Computed values

Task: estimate the GGA-PBE result for BaZnPb [#194].
Answer: computed energy gap 0.0 eV

Q: What does r²SCAN give for Np$_{3}$Si$_{4}$ [#65]?
A: The computed energy gap is 0.0 eV.